Compound & Space group & Case & Method & Remark & Result \\
\hline
hydrolytic cleavage of the germanium–sulfur bond of the GeS2 model compound GeH2(OH)-SGeH3 by H2O in an aqueous medium & - & associative pathway in pure water, 3 extra explicit H2O & ωB97M-V/C-PCM//B3LYP-D4 & this method missed its lab check; rough, as its top isn't a saddle & log10 of the per-bond transition state theory rate in s⁻¹ at 25 °C in pure H2O -3.1 \\
a-In–Ga–Zn–O with cation ratio In:Ga:Zn = 5:1:3 & - & In atom (bonded to 5 O; 3.99 Å from the defect) at an O vacancy holding one H (charge -1; as H on metal; the missing O was bonded to 4 In; nearest metals In at 1.8 Å, In at 1.9 Å, In at 2.1 Å, In at 2.8 Å and Ga at 3.7 Å) & r2SCAN & not checked against measurements; a learned potential made the glass; it may ionize in a larger cell; metals trap two of the electrons, and in HSE06 such forms are almost never as stable as charge +1; without the cell's charged background, about 0.2 eV higher per unit of positive charge; with the core hole its sign may differ & initial-state In 1s core-level binding energy shift relative to the In average in the defect-free film -0.07 eV; initial-state In 1s core-level binding energy shift relative to the same atom in the defect-free structure -0.02 eV \\
clean (10-10) facet of AlN & - & ordered monolayer of the phosphonic acid C6H7O3P (R-PO(OH)2 → RPO3H* + H*, R = phenyl, H* on a surface anion), 4.32 molecules per square nanometre, with 2 in the computational cell & rev-vdW-DF2 & protons moved, so the layer isn't quite the equation's product; the molecules pull a cation off the surface, and may etch it & mean number of surface anchoring bonds 2.5 per molecule; mean O_ads–Al_surf bond length 1.78 Å \\
amorphous SiO2 with 4.1 × 10¹⁴ F atoms/cm² & - & etch step (*O)2SiF2 + HF(g) + NH3(g) → (*O)SiF3 + *OH + NH3(g) (HF breaking the Si-O back bond, with NH3 as the proton's relay; once the site has reacted with 1 HF), Si site with initial bond lengths Si-F 1.56, 1.57 Å and Si-O 1.60, 1.60 Å, breaking the 1.60 Å bond, 1.45 nm² cell & r²SCAN+rVV10 & not checked against measurements; one patch of a glass that a learned potential made; one site of one small amorphous model; the surface is metastable, as it has a lower form & E(slab with both reactants co-adsorbed) − E(slab) − ΣE(isolated molecules) -1.32 eV; ΔE (separated reactants → separated products) -0.73 eV; ΔE (separated reactants → adsorbed products) -1.40 eV; desorption energy of the gas-phase product 0.67 eV \\
4H-SiC & - & defect pair of a carbon-on-silicon antisite defect and a chlorine substitutional on carbon (C_Si–Cl_C), C at the h site, Si at the k site, total moment 1 μB for q = +2 and 0 μB for q = +1, metastable geometry for q = +2 & r2SCAN & such values missed their lab check & free-to-bound emission linewidth at 0 K (electron capture in charge state +2) 0.32 eV; PL FWHM (0 K, hole capture, initial charge +1) 0.56 eV \\
amorphous In-Ga-O with In:Ga = 1:5 & - & O atom (bonded to 3 Ga; 2.65 Å from the defect) at interstitial H (charge +1; as a hydroxyl; nearest metals Ga at 2.4 Å, Ga at 2.5 Å, In at 2.5 Å, Ga at 2.7 Å and Ga at 3.3 Å) & HSE06 on r²SCAN geometries & such values missed their lab check; a learned potential made the glass & ¹⁷O quadrupole coupling constant (C_Q) 7.59 MHz \\
pristine surface of amorphous Al2O3 & - & N atom (bonded to 2 C, and to Al of the surface) of intact adsorbed pyridine, surface coverage 0.90 nm⁻² & PBEsol ΔSCF on r²SCAN+rVV10 geometries & one small patch, and a learned potential made the glass; a bond of the surface opens; less sure, as electrons probably drifted into a level that the hole pulls down & N 1s binding energy (referenced to the vacuum level of the adsorbate-free surface, calibrated to one measured line) 406.75 eV \\
the reaction Ti(N(CH3)2)2Cl2(g) + 2 SiH3N(CH3)2(g) → TiSi2(s) + 4 CH3NCH2(g) + 4 H2(g) + 2 HCl(g) & - & - & ωB97M-V with measured sublimation enthalpies and rev-vdW-DF2's formation energy of the solid & this method missed its lab check & ΔHr at 298 K 5.86 eV \\
the reaction SiF3CH3* → CH3* + SiF3* on Si-terminated Mo5Si3(110) & - & - & rev-vdW-DF2 & this method missed its lab check & forward barrier Ea,fwd, referenced to the adsorbed reactant 1.79 eV; apparent activation energy relative to the gas-phase reactant 1.48 eV \\
intact Si-O bond near the HfSiO4/Si interface on the (001) face & - & 0.1 Å into the Si from interface 1, the upper (001) face of Si against HfSiO4, total charge 0, reaction: Si-O + HF → Si-F + H-O & RPBE & one path at one site in one model; the end is hardly a minimum; no saddle lies above both ends; not checked against measurements & activation energy for the reverse reaction, Ea,r 0.00 eV \\
second TS in the aqueous Y-O bond-breaking reaction between HF and the YF2(H2O)-OY(OH)2(H2O) cluster model of Y2O3 & - & 3 further explicit waters, etchant at 1 mol/L, a path on which the metal first binds the new group; at this point: Y-O breaks & ωB97M-V/SMD//B3LYP-D4 & - & Wiberg index of the scissile Y–O bond to the leaving group 0.07; IAO-derived charge of the yttrium center 1.58 e; leaving O atom charge (IAO) -0.85 e \\
Co & P6_3/mmc, #194 & ledge along [0001] on the (10-10)-oriented surface, vicinal surface: (4-1-30), unreconstructed, step height: one layer, terrace width: 8.6 Å, terrace termination: short d12, edge termination: 2nd lowest PBEsol energy, min. CN: 5 (Co) & r²SCAN+rVV10 on rescaled PBEsol geometries & such dipoles came out smaller than the few measured ones & step-induced dipole moment μ per edge repeat (μ > 0 lowers the work function) 0.342 D \\
MgZn3Se4 & P-43m, #215 & germanium substitutional on zinc (Ge_Zn), alloy with ordered site occupancies & HSE06 & a charge may not be stable & ZPL for capture of a valence-band hole (initial charge state 0) 1.39 eV; Franck-Condon shift dFC for capture of a hole by a center of charge 0 0.43 eV; mean phonon energy of the q → q + 1 hole-capture transition with q = 0 22 meV; lower-bound Huang-Rhys factor for capture of a hole by the defect with charge 0 19.3; classical barrier for nonradiative hole capture in charge state 0 0.54 eV; emission peak energy for radiative hole capture in charge state 0 0.96 eV \\
hydrolytic cleavage of the silicon–oxygen bond of the SiO2 model compound Si(OSiH3)2(OH)-OH by H2O in an aqueous medium & - & associative pathway in pure water, 3 extra explicit H2O & ωB97M-V/SMD//B3LYP-D4 & this method missed its lab check & Gibbs free energy of activation ΔG‡ at 25 °C for the greatest climb from the reactants or any previously reached minimum 89.9 kJ mol⁻¹; log10 of the per-bond transition state theory rate in s⁻¹ at 25 °C in pure H2O -3.0 \\
amorphous GeSe & - & reaction Ge-Se + H2 → Ge-H + H-Se of one molecule with one Ge-Se bond, mean over 3 typical bonds & rev-vdW-DF2 on r²SCAN+rVV10 geometries & the same calculation in r2SCAN+rVV10 missed its lab check on reaction energies; a learned potential made the glass; many such bonds gave no path; at some sites the attacked bond doesn't fully break; at some sites it includes a lasting rearrangement of the glass & ΔrE relative to the infinitely separated molecule and glass, negative if exoergic 1.20 eV \\
a-In–Ga–Zn–O with cation ratio In:Ga:Zn = 3:2:1 & - & In atom (bonded to 5 O; 3.47 Å from the defect) at interstitial H (charge +1; as a hydroxyl; nearest metals Ga at 2.2 Å, Ga at 2.4 Å, Zn at 2.5 Å, In at 3.0 Å and In at 3.0 Å) & r2SCAN & not checked against measurements; a learned potential made the glass; without the cell's charged background, about 0.2 eV higher per unit of positive charge; with the core hole its sign may differ & initial-state In 1s core-level binding energy shift relative to the In average in the defect-free film 0.32 eV; initial-state In 1s core-level binding energy shift relative to the same atom in the defect-free structure 0.05 eV \\
monoclinic ZrO2 & P21/c & interstitial Zr, net spin 0 μB at charge 0 and 1 μB at charge -1, in a metastable form at charge 0 & r²SCAN + one-dimensional multiphonon theory with HSE06 coupling & one vibration describes it poorly; from an extrapolated curve; such values missed their lab check badly, and real capture can be far faster & direct MPE electron capture cross section at 300 K (initial charge 0) 5.9e-18 cm² \\
gas-phase proton-transfer reaction MoOCl3 + H2O2 → MoO(OOH)Cl2 + HCl & - & - & collision-limit rate theory on PBE0-D3(BJ)//ωB97X-D3(BJ) & the same calculation in ωB97M-V missed its lab check on rates; no saddle was found, and the real rate may be far lower; a second search found a slower path, over a saddle & upper bound on log10(k∞/cm³ molecule⁻¹ s⁻¹) at 100 °C -9.9; upper bound on log10(k∞/cm³ molecule⁻¹ s⁻¹) at 200 °C -10.0; upper bound on log10(k∞/cm³ molecule⁻¹ s⁻¹) at 300 °C -10.1; upper bound on log10(k∞/cm³ molecule⁻¹ s⁻¹) at 400 °C -10.1 \\
amorphous In-Ga-O with In:Ga = 1:2 & - & Ga atom (bonded to 4 O; 2.63 Å from the defect) at an O vacancy (charge 0; the missing O was bonded to 3 Ga; nearest metals Ga at 1.5 Å, Ga at 1.6 Å, Ga at 2.6 Å, In at 3.1 Å and Ga at 3.4 Å) & HSE06 on r²SCAN geometries & such values missed their lab check; a learned potential made the glass & ⁷¹Ga NMR quadrupolar coupling parameter C_Q 17.3 MHz \\
the intermediate in the aqueous cleavage of the Ga-P bond of Ga(OH)2(H2O)-PH2 (a cluster model of GaP) by HF & - & 3 further explicit waters, etchant at 1 mol/L, direct path with no adduct; at this point: with the bond whole and no new group other than water on the metal & ωB97M-V/SMD//B3LYP-D4 & - & Wiberg index of the scissile Ga–P bond to the leaving group 0.47; IAO-derived charge of the gallium center 1.22 e; leaving P atom charge (IAO) 0.24 e \\
bare Au(111) & - & ordered monolayer of the alkyne C8H6 (R-C≡CH → RCC* + ½ H2, R = phenyl) & optB88-vdW on rev-vdW-DF2 geometries & not checked against measurements; without the herringbone reconstruction; a small difference, which magnifies errors & ΔE_rxn per additional molecule for a coverage change from 3.43 to 3.92 nm⁻² (exothermic if negative) -0.4 eV; ΔE_rxn per additional molecule for a coverage change from 3.92 to 4.58 nm⁻² (exothermic if negative) -0.6 eV \\
Ru & P6_3/mmc, #194 & (0001) cleavage with Mo replacing Ru atoms at the fracture plane, 1 Mo per 4 primitive in-plane unit cells (planar density 3.95 × 10¹⁴ cm⁻²), electrically neutral cell, fracture plane between layers initially 2.13 Å apart & r2SCAN & not checked against measurements & ideal work of separation to form two relaxed surfaces 5.76 J m⁻² \\
amorphous Ga-Zn oxide (Ga:Zn = 5:1) & - & O atom (bonded to 3 Ga; 3.12 Å from the defect) at an O vacancy holding two H (charge +2; as one H on metal and a hydroxyl; the missing O was bonded to 2 Ga and 1 Zn; nearest metals Ga at 1.8 Å, Ga at 2.1 Å, Zn at 2.5 Å, Ga at 2.9 Å and Ga at 3.1 Å) & LAK on r²SCAN geometries & such values missed their lab check; a learned potential made the glass & ¹⁷O quadrupole coupling constant (C_Q) 4.58 MHz \\
amorphous Ga2O3 & - & O atom (bonded to 3 Ga; 3.73 Å from the defect) at interstitial H (charge +1; as a hydroxyl; nearest metals Ga at 2.3 Å, Ga at 2.4 Å, Ga at 2.4 Å, Ga at 2.5 Å and Ga at 2.9 Å) & r2SCAN & not checked against measurements; a learned potential made the glass; without the cell's charged background, about 0.2 eV higher per unit of positive charge; with the core hole its sign may differ & initial-state O 1s core-level binding energy shift relative to the O average in the defect-free film -0.40 eV; initial-state O 1s core-level binding energy shift relative to the same atom in the defect-free structure 0.17 eV \\
a 6-atom Ru cluster on Si(111), with one CH3 on each top Si atom & - & - & r²SCAN+rVV10 & this method missed its lab check; reactions weren't searched for, so a lower one may exist & ΔE (surface-bond-breaking vs lowest-energy intact configuration) 0.67 eV \\
a-In–Ga–Zn–O with cation ratio In:Ga:Zn = 2:3:1 & - & O atom (bonded to 2 In and 2 Ga; 1.92 Å from the defect) at an O vacancy with one H 6.0 Å away (charge -1; as H on metal; the missing O was bonded to 1 In and 2 Ga; the metals nearest to the vacant site are In at 2.0 Å, Zn at 2.3 Å, Ga at 2.5 Å, Ga at 3.0 Å and In at 3.1 Å) & r2SCAN & such values missed their lab check; a learned potential made the glass; it may ionize in a larger cell; metals trap two of the electrons, and in HSE06 such forms are almost never as stable as charge +1; the sign means little, as η is near 1 & ¹⁷O quadrupole coupling constant (C_Q) 3.02 MHz; quadrupolar asymmetry parameter ηQ 0.97 \\
organosilicate glass (SiCOH) with 25% of its bridges as Si-CH2-Si (Si32C16O48H32 model) & - & one NH3 molecule, at one cell's bottleneck, in a ring of 10 Si, 3 C and 7 O atoms, centred 2.07 Å from the nearest atom of the undisturbed glass, closest contact H to O 1.94 Å & transition-state theory on r²SCAN+rVV10 & not checked against measurements; the glass is a bond-switching model; may hold only below about 10^4 Pa; uncertain by an order of magnitude or more; a real film may be far more permeable & base-10 logarithm of the gas permeability of that cell in mol/(m·s·Pa) at 25 °C in the dilute limit -20.9 \\
a-In–Ga–Zn–O with cation ratio In:Ga:Zn = 1:1:2 & - & O atom (neighbours Ga at 1.93 Å (which has 3 O), Zn at 1.96 Å (4 O), In at 2.13 Å (5 O), Zn at 2.25 Å (5 O); 3.06 Å from the defect) at an O vacancy (charge 0; the missing O was bonded to 2 Ga and 1 Zn; nearest metals Ga at 1.5 Å, Ga at 1.7 Å, Zn at 2.0 Å, Zn at 3.5 Å and Ga at 3.6 Å) & r2SCAN & such values missed their lab check; a learned potential made the glass & ¹⁷O quadrupole coupling constant (C_Q) 2.68 MHz; quadrupolar asymmetry parameter ηQ 0.30 \\
surface reaction N2H4(ads) + F(ads) → NH2NH(ads) + HF(ads) on Ir(211) bearing 12.8 preadsorbed F per nm² & - & A = 1.09 nm² & optB88-vdW//rev-vdW-DF2 & the same calculation in rev-vdW-DF2 missed its lab check on clean surfaces' barriers; the layer rearranges into a higher form than its reference, and a lower one may exist & reaction barrier referenced to the separately adsorbed reactants 1.19 eV \\
rutile (TiO2) & - & palladium substitutional on titanium (Pd_Ti), charge -2, spin 1, about D2h symmetry, nucleus: Ti with 6 O at 1.86 to 2.01 Å, 2.93 Å from the atom with the most spin, mean of 2 alike & HSE06 & hardly checked against measurements for such a metal; much of the isotropic part may be the PAW potential's error; the orbital term is left out, and may be large & ⁴⁷Ti principal hyperfine coupling constant (smallest in magnitude) 0.29 MHz; principal titanium-47 hyperfine parameter of intermediate magnitude 0.47 MHz; principal value of A(⁴⁷Ti) with the largest magnitude 0.76 MHz; core contribution to A_iso(⁴⁷Ti) -0.06 MHz \\
amorphous In-Zn-O with In:Zn = 5:1 & - & In atom (neighbours O at 2.12, 2.17, 2.18, 2.26 and 2.31 Å; H at 1.94 Å; nearest metal Zn at 3.22 Å; 1.94 Å from the defect) at interstitial H (charge -1; as H on metal; nearest metals In at 1.9 Å, In at 2.0 Å, In at 2.9 Å, In at 3.1 Å and In at 3.3 Å) & LAK ΔSCF on r²SCAN geometries & not checked against measurements; a learned potential made the glass; usually not the lowest form at this charge; includes a lasting rearrangement of the glass; without the cell's charged background, about 0.2 eV higher per unit of positive charge & ΔBE(In 3d) relative to the In mean in the defect-free film 0.10 eV \\
amorphous Ga-Zn-O with Ga:Zn = 1:2 & - & Ga atom (bonded to 4 O at 1.83 to 1.87 Å) (the highest in coupling of 3 such), pristine structure from quench run 5 & HSE06 on r²SCAN geometries & such values missed their lab check; a learned potential made the glass & ⁷¹Ga NMR quadrupolar coupling parameter C_Q 16.7 MHz \\